1. reaction C2HF5(g) + e⁻ → CF3CHF⁺(g) + F(g) + 2e⁻, parent molecule: pentafluoroethane: ωB97M-V//ωB97X-D3(BJ) 0 K thermochemical limit for the reaction 14.59 eV
2. GeH2I + H⁺ + 2e⁻ channel in the electron ionization of gas-phase GeH3I: PBE0-D3(BJ)//ωB97X-D3(BJ) (remark: not checked against measurements) 0 K thermochemical limit for the reaction 16.93 eV
3. gas-phase dissociative ionization e⁻ + MoCpCl(CO)3 → MoCpCl(CO)2⁺ + CO + 2 e⁻: B2GP-PLYP-D3(BJ)//ωB97X-D3(BJ) (remark: not checked against measurements) 0 K thermochemical limit for the reaction 8.54 eV
4. gas-phase ion-pair formation e⁻ + HfCp2(NH2) → HfCp(NH2)⁺ + Cp⁻ + e⁻: PBE0-D3(BJ)//ωB97X-D3(BJ) (remark: not checked against measurements) 0 K thermochemical limit for the reaction 8.77 eV
5. dipolar dissociation (DD) channel e⁻ + SnF2Br → F⁻ + [SnFBr]⁺ + e⁻ (gas phase): ωB97M-V//ωB97X-D3(BJ) (remark: not checked against measurements) 0 K thermochemical limit for the reaction 9.59 eV
6. dissociation of an isolated SbFBr molecule into SbBr and F⁻ upon capture of a free electron: CCSD(T)//ωB97X-D3(BJ) (remark: not checked against measurements) 0 K thermochemical limit for the reaction 0.96 eV
7. the gas-phase dissociative ionization e⁻ + PbI4 → PbI3⁺ (rearranged) + I + 2 e⁻: CCSD(T)//ωB97X-D3(BJ) (remark: not checked against measurements) 0 K thermochemical limit for the reaction 9.22 eV
8. gas-phase dissociative ionization e⁻ + Rh(acac)(cod) → Rh(acac) + cod⁺ + 2 e⁻, acac: acetylacetonato, cod: 1,5-cyclooctadiene: B2GP-PLYP-D3(BJ)//ωB97X-D3(BJ) (remark: not checked against measurements; a ground state's spin is unsure) 0 K thermochemical limit for the reaction 12.83 eV
9. gas-phase dissociative ionization e⁻ + GaMe3(NMe3) → GaMe3⁺ + NMe3 + 2 e⁻: B2GP-PLYP-D3(BJ)//ωB97X-D3(BJ) (remark: not checked against measurements) 0 K thermochemical limit for the reaction 9.46 eV
10. SiF2⁻ formation by electron attachment to gas-phase SiHF2 with loss of a neutral hydrogen atom: r2SCAN-D4//ωB97X-D3(BJ) (remark: not checked against measurements) 0 K thermochemical limit for the reaction 1.50 eV
11. gas-phase ion-pair formation e⁻ + SnMe(OH)3 → SnMe(OH)2⁺ + OH⁻ + e⁻: ωB97M-V//ωB97X-D3(BJ) (remark: not checked against measurements) 0 K thermochemical limit for the reaction 9.42 eV
12. gas-phase ion-pair formation e⁻ + CuH(dmap) → Cu(dmap)⁺ + H⁻ + e⁻, dmap: 1-dimethylamino-2-propoxo: ωB97M-V//ωB97X-D3(BJ) (remark: not checked against measurements) 0 K thermochemical limit for the reaction 8.59 eV
13. HfCl3⁺ + OAc + 2e⁻ channel in electron ionization of gas-phase HfCl3(OAc): PBE0-D3(BJ)//ωB97X-D3(BJ) (remark: not checked against measurements) 0 K thermochemical limit for the reaction 13.21 eV
14. AlCl3⁺ + NH3 + 2e⁻ channel in electron ionization of gas-phase AlCl3(NH3): B2GP-PLYP-D3(BJ)//ωB97X-D3(BJ) (remark: not checked against measurements) 0 K thermochemical limit for the reaction 12.97 eV
15. gas-phase ion-pair formation e⁻ + MoO2Cl(OMe) → MoO2Cl⁻ + OCH3⁺ (rearranged) + e⁻: r2SCAN-D4//ωB97X-D3(BJ) (remark: not checked against measurements; a ground state's spin is unsure) 0 K thermochemical limit for the reaction 9.29 eV
16. gas-phase dissociative electron attachment e⁻ + SiMeF2 → SiF2 + CH3⁻: r2SCAN-D4//ωB97X-D3(BJ) (remark: not checked against measurements) 0 K thermochemical limit for the reaction 2.07 eV